Computed values

At the PET-OMat-S (machine-learned potential) level, intermetallic NiAuIn₄ (No. 123) (remark: without LO-TO splitting) shows a highest zone-center phonon frequency of 169 cm⁻¹.

At the DFT (PBEsol) level, Sr₂Bi₂O₂Te₃ (No. 12) shows a bulk modulus of 35 GPa.

At the MS-B86bl level, Va_Sr[0] in Li₂SrAsH (No. 63) (simulation box of 40 atoms) (remark: doubtful: the moment doesn't fit the electron count, so bands are partly filled on this k-mesh) shows a calculated widest gap near the Fermi level of 1.717 eV and a calculated gap between filled and empty levels of 0.000 eV.

At the DFT (r2SCAN) level, Va_Te[0] (next to 1 Mn and 5 Sn) in manganese tin telluride (MnSn₄Te₅) (No. 79) (simulation box of 30 atoms) (remark: not the ground state; doubtful: the moment doesn't fit the electron count, so bands are partly filled on this k-mesh) shows a net spin moment of the cell of 12.88 μB and a largest spin moment on one atom of 4.336 μB.

According to MACE-MPA-0 (machine-learned potential), Pb_Sb in a sheet of GeSbTe₃ (1 out of 8) has a substitution energy of -0.04 eV.

At the DFT-LDA level, the (10-10) surface of MgIn2P2 (P63/mmc) (10.2 Å film) (remark: doubtful: it includes the strain energy of another functional's geometry) shows a surface energy of 1.27 J/m².

At the DFT (r2SCAN) level, the (010) surface of titanium selenide (Ti₂Se₃) (No. 11) (3.5 Å thin film) shows a surface energy of 0.48 J/m².

At the DFT (r2SCAN) level, Va_N[0] (next to 2 Cr, 1 Hf and 3 Zr) in hafnium zirconium chromium nitride (HfZr₂Cr₂N₅) (No. 12) (30-atom supercell, referenced to the pure elements) shows a formation energy of 3.17 eV.

According to AM05, potassium barium antimonide (KBaSb) (No. 194) has a hole mass (harmonic mean over directions) of 0.147 m_e, a shear modulus (Hill average) of 13.96 GPa, a Young's modulus (Hill average) of 35.29 GPa, an elastic constant C11 of 44.18 GPa and an elastic constant C12 of 24.92 GPa.

At the DFT (PBEsol) level, the (112̄0) surface of strontium lanthanum silver germanide (SrLaAg₂Ge₂) (No. 164) (6.8 Å thin film) shows a density of states within about 0.2 eV of the Fermi level of 0.805 states/eV per atom.

At the DFT (PBEsol) level, the (11-20) surface of PdNiCu2 (R-3m) (6.5 Å film) shows a net magnetic moment of 0.09 μB per atom.

At the hybrid DFT (HSE06) level, Ge_P in KPO₂H₂ (No. 15) (1 out of 4) shows a lattice constant a of 7.436 Å, a lattice constant b of 7.540 Å, a lattice constant c of 7.276 Å, a mean distance from the doped site to its 4 nearest neighbours of 1.640 Å and a change in volume per atom of 1.913 %.